First-principles data

compound, space group, case, theory, remark, result
two-layer SnSe2 with antiparallel alignment and atomic planes ordered AbC AcB from bottom to top, -, "at -2% biaxial strain, sites lettered from the bottom, anions in capitals", rev-vdW-DF2, not checked against measurements; sensitive to the choice of valence shells, vertical distance between the nearest atomic planes of adjacent layers 2.964 Å
shorted capacitor of wurtzite Al0.67Sc0.33N (0001) on Pt(111) and under Ti-ended TiN(111), -, "8 cation planes thick, ordered alloy with zigzag chains of the rarer cation, fcc Pt and rock-salt TiN strained to fit the film, abrupt single-domain model, polarized away from the top interface, at the interface that the polarization points away from", r2SCAN+rVV10, not checked against measurements; the top electrode is strained by up to 5.6%, "N_contacts/A for Sc(film)–Ti(electrode) 14.5 per nm²; minimum d(Sc–Ti) across the interface (film Sc, electrode Ti) 2.70 Å; mean contact distance between the film's scandium and the electrode's titanium atoms 3.18 Å"
Ti substituting for Co at the coincidence interface of Si-terminated CoSi2(111) with Ta-terminated WC-type TaN(0001), -, "most stable site, one solute atom per 0.86 nm², matched at 7:12 surface cells, rotated by 10.9°, TaN strained by -2.2% and -2.2%", DFT-r2SCAN, "an idealized interface, with no sites tried inside the TaN", "r_min(Ti–Si) measured from the solute 2.54 Å; r_min(Ti–Ta) measured from the solute 2.81 Å; r_min(Ti–Co) measured from the solute 3.32 Å; Bader charge of the titanium solute 1.25 e; atomic magnetic moment of the Ti solute, Hirshfeld partitioning 0.00 μB; titanium solute atomic volume from Voronoi analysis 15.9 Å3"
tetragonal lead titanate, P4mm, Zn on the Pb site, DD-RSH-CAM, this charge state isn't settled, "nearest-neighbour distance dNN of Zn (neighbour: O), charge 0 2.00 Å; Zn off-site displacement, q = 0 0.93 Å; nearest-neighbour distance dNN of Zn (neighbour: O), charge -2 2.78 Å; Zn off-site displacement, q = -2 0.27 Å"